Computed values

[r²SCAN+rVV10 with HSE06 band edges] Sn(100) on top of YPO4(100): electron barrier = 3.50 eV